Formula & Case & Functional & Remark & Strain energy relative to the unstrained cell [meV per formula unit] & Mean biaxial stress (negative if compressive) [GPa] \\
\hline
perovskite-phase CaZrO$_{3}$ & (111)-oriented film under -2% biaxial strain, space group P21/c & r2SCAN+rVV10 & not checked against measurements & 37.1 & -4.8 \\